According to r2SCAN, LaRh₂B₂ (I4/mmm) (remark: metallic, and in good metals electrons carry most of the heat) has a bulk over shear modulus of 1.69, a longitudinal sound speed of 5.48 km/s, a transverse sound speed of 3.15 km/s, a mean sound speed of 3.50 km/s, a Debye temperature of 420 K and a minimum lattice thermal conductivity of 1.1 W/(m K).
At the r2SCAN level, LaScPd (P4/nmm) (remark: metallic, and in good metals electrons carry most of the heat) shows a bulk over shear modulus of 4.47, a longitudinal sound speed of 3.69 km/s, a transverse sound speed of 1.53 km/s, a mean sound speed of 1.73 km/s, a Debye temperature of 176 K and a minimum lattice thermal conductivity of 0.44 W/(m K).
According to r2SCAN, MnPdRhSe4 (Cm) (remark: metallic, and in good metals electrons carry most of the heat) has a bulk over shear modulus of 2.41, a longitudinal sound speed of 3.89 km/s, a transverse sound speed of 2.01 km/s, a mean sound speed of 2.25 km/s, a Debye temperature of 247 K and a minimum lattice thermal conductivity of 0.60 W/(m K).
According to r²SCAN+U, La₄CoO₈ (C2/c) has a bulk over shear modulus of 1.77, a longitudinal sound speed of 5.43 km/s, a transverse sound speed of 3.08 km/s, a mean sound speed of 3.43 km/s, a Debye temperature of 424 K and a minimum lattice thermal conductivity of 1.1 W/(m K).
At the r2SCAN level, Mn₄FeZnN₂ (P-6m2) (remark: metallic, and in good metals electrons carry most of the heat) shows a bulk over shear modulus of 1.23, a longitudinal sound speed of 5.75 km/s, a transverse sound speed of 3.59 km/s, a mean sound speed of 3.96 km/s, a Debye temperature of 524 K and a minimum lattice thermal conductivity of 1.4 W/(m K).
At the r2SCAN level, Co3GeN (Cmcm) (remark: metallic, and in good metals electrons carry most of the heat) shows a bulk over shear modulus of 2.42, a longitudinal sound speed of 5.98 km/s, a transverse sound speed of 3.08 km/s, a mean sound speed of 3.45 km/s, a Debye temperature of 473 K and a minimum lattice thermal conductivity of 1.4 W/(m K).
At the r2SCAN level, Zr2RhGe2 (C2/m) (remark: metallic, and in good metals electrons carry most of the heat) shows a bulk over shear modulus of 2.13, a longitudinal sound speed of 5.63 km/s, a transverse sound speed of 3.02 km/s, a mean sound speed of 3.38 km/s, a Debye temperature of 385 K and a minimum lattice thermal conductivity of 0.96 W/(m K).
At the r2SCAN level, Ca₃Pd₄In₂ (C2/m) (remark: metallic, and in good metals electrons carry most of the heat) shows a bulk over shear modulus of 2.83, a longitudinal sound speed of 3.82 km/s, a transverse sound speed of 1.87 km/s, a mean sound speed of 2.10 km/s, a Debye temperature of 221 K and a minimum lattice thermal conductivity of 0.53 W/(m K).
According to r2SCAN, Zr₆CON₂ (R3) (remark: metallic, and in good metals electrons carry most of the heat) has a bulk over shear modulus of 1.71, a longitudinal sound speed of 7.11 km/s, a transverse sound speed of 4.07 km/s, a mean sound speed of 4.52 km/s, a Debye temperature of 550 K and a minimum lattice thermal conductivity of 1.4 W/(m K).
At the r2SCAN level, LaAlSn (P3m1) (remark: metallic, and in good metals electrons carry most of the heat) shows a bulk over shear modulus of 1.47, a longitudinal sound speed of 4.42 km/s, a transverse sound speed of 2.64 km/s, a mean sound speed of 2.92 km/s, a Debye temperature of 289 K and a minimum lattice thermal conductivity of 0.60 W/(m K).
According to r2SCAN, Cu2S (R-3m) has a bulk over shear modulus of 2.04, a longitudinal sound speed of 2.99 km/s, a transverse sound speed of 1.63 km/s, a mean sound speed of 1.81 km/s, a Debye temperature of 199 K and a minimum lattice thermal conductivity of 0.47 W/(m K). Experimentally, Cu2S (α, Aem2) has a Debye temperature of 300 K.
At the r2SCAN level, KPr(SO₄)₂ (P-1) shows a bulk over shear modulus of 1.87, a longitudinal sound speed of 4.73 km/s, a transverse sound speed of 2.64 km/s, a mean sound speed of 2.94 km/s, a Debye temperature of 369 K and a minimum lattice thermal conductivity of 0.99 W/(m K).
According to r2SCAN, Ta₃Ru₅B₂ (P4/mbm) (remark: metallic, and in good metals electrons carry most of the heat) has a bulk over shear modulus of 1.76, a longitudinal sound speed of 6.32 km/s, a transverse sound speed of 3.59 km/s, a mean sound speed of 3.99 km/s, a Debye temperature of 502 K and a minimum lattice thermal conductivity of 1.3 W/(m K).
According to r²SCAN+U, NiIn₂SnO₆ (R3) has a bulk over shear modulus of 2.38, a longitudinal sound speed of 6.25 km/s, a transverse sound speed of 3.24 km/s, a mean sound speed of 3.63 km/s, a Debye temperature of 473 K and a minimum lattice thermal conductivity of 1.4 W/(m K).
At the r2SCAN level, La2PdSi2 (C2/m) (remark: metallic, and in good metals electrons carry most of the heat) shows a bulk over shear modulus of 2.12, a longitudinal sound speed of 4.42 km/s, a transverse sound speed of 2.38 km/s, a mean sound speed of 2.65 km/s, a Debye temperature of 274 K and a minimum lattice thermal conductivity of 0.62 W/(m K).
According to r2SCAN, YTiAu4 (P4/mmm) (remark: metallic, and in good metals electrons carry most of the heat) has a bulk over shear modulus of 3.27, a longitudinal sound speed of 3.68 km/s, a transverse sound speed of 1.71 km/s, a mean sound speed of 1.93 km/s, a Debye temperature of 216 K and a minimum lattice thermal conductivity of 0.56 W/(m K).